Simulation summary

Tl2PbHfSe4 (C2/c, No. 15), neutral hafnium vacancy (VHf), supercell of 32 atoms | r2SCAN | average outward relaxation of the first-neighbor shell around the defect 0.521 angstrom | maximum atomic displacement in the host lattice 0.988 angstrom
CoMnS3(100) (P2_1/m, No. 11), thickness t = 11.3 Å | HSE06 (remark: doubtful) | work function 5.79 eV
La2Rh3Au (R-3m, No. 166), neutral rhodium vacancy (VRh), 24-site supercell, all Δμ = 0 relative to the elemental phases | MACE-MPA-0 (machine-learned potential) | E_form 1.74 eV
W2SSeTe2 (P3m1), P substituting for S, 1 in 4 | LDA (remark: doubtful: it includes the strain energy of another functional's geometry) | substitution energy 1.39 eV
ReOCl4 (I4, No. 79) | rVV10 | calculated E_gap (HOMO-LUMO) 0.309 eV
TaWMo2(010) (Imm2, No. 44), thickness t = 4.5 Å | HISS | work function 4.60 eV
Ti3MoCu2 (P4/mmm, No. 123) | PET-OMat-S (machine-learned potential) | mean atomic volume 15.0 Å³/atom
Sc2PtNiZn4 (Amm2, No. 38) | r2SCAN | mean atomic volume 16.1 Å³/atom
La2Y2Ge2O (I4/mmm), (100) surface, 6.8 Å film | HSE06 | DOS near E_F (about ±0.2 eV) 0.715 states/eV per atom
Hf2CN4 (P-3m1, No. 164) | WC | effective mass of electrons 1.03 m_e
Cu3AsSe4 (I-42m) | TM | DOS near E_F (about ±0.4 eV) 0.367 states/eV per atom
Ca2Bi2Se5 (P-3m1, No. 164), magnesium-on-bismuth substitution (MgBi), substituted fraction x = 1/8 | HSE06+D3(BJ) | calculated largest eigenvalue gap in the neighborhood of the Fermi level 1.401 eV | calculated E_gap (HOMO-LUMO) 0.000 eV